DFT results

We ran DFT-PBEsol on Co2AgCu3 intermetallic (space group #6) and found that its average Co-site bond length (12 nearest neighbors) is 2.559 Å.